First-principles data

| Crystal | Symmetry | Case | Theory | Remark | Calculated VBM–CBM gap [eV] |
|---|---|---|---|---|---|
| ScPdLiAl | I-4m2 | - | HSE06 | - | 0.0 |
| Cd4Hf3SnO12 | P-1 | -3% uniaxial strain along [001] | HSE06 | - | 3.8 |
| trigonal IrNi3Ru6Al2 | P3m1, #156 | - | HSE06 | - | 0.0 |
| Nb2Fe3Mo | R-3m | - | HISS | - | 0.0 |
| tetragonal Ta2NbGe2 | P4/mbm, #127 | - | r²SCAN+SOC | - | 0.0 |
| LiZrNiIn | P4222 | - | HSE06 | - | 0.0 |
| Cu2HgTiS4 | I-42m | +2.25% uniaxial strain along [100], other dimensions held | MS2 | - | 0.4 |
| orthorhombic Fr3RbCu4 | Pmmm, #47 | (001) plane strained biaxially by -0.5% | vdW-DF2 | doubtful: so small a gap may close between the k-points | 0.1 |